Calculated properties

PBEsol+SOC predicts that the (11-20) NiCo3Rh2 surface [P3m1] (3.9 Å slab) has an E_vac − E_F of 4.6 eV.
r2SCAN+rVV10 predicts that the (110) Ni5Fe surface [P4/mmm] (6.9 Å slab) has a net magnetic moment μ of 1.1 μ_B/atom.
PBEsol gives a vanadium atom occupying a Mn lattice site (site 3 of 3) in RhMn3La2P4 [P-4m2] (1 in every 9 substituted) a substitution energy of -0.1 eV.
HSE06 predicts that the (010) surface of In2ZrTe3 [C2/m] (12.8 Å film) has a calculated electronic band gap of 0.5 eV.
PBEsol predicts that a N atom occupying an O lattice site (site 7 of 8) in TiZrHf2O8 [Pm] (6.25% N doping) has a lattice parameter along the a axis of 5.506 Å, a b of 3.272 Å, a lattice constant c of 6.407 Å, an avg. dopant–NN distance (12 neighbors) of 2.409 Å and a per-atom volume change ΔV/V_0 of 0.474 %.
PBEsol predicts that the (101) Nb4BSi surface [P4/mcc] (3.8 Å slab) has a γ_surf of 2.8 J/m².
HSE06 gives ZnMg2O3 [P4/nmm] an atomic volume of 9 A^3/atom.
r2SCAN gives NbZr5BC4 [C2/m] an enthalpy of formation of -0.9 eV per atom.